DFT results

Ca₃Os₂MnO₉ in Cmcm | DFT (r2SCAN) | largest local spin magnetic moment μ_spin: 4.210 μB